Computed values

crystal  functional  shear modulus G [GPa]  Young's modulus (Y) [GPa]
chalcopyrite BeGeN2  DFT-r2SCAN  155  373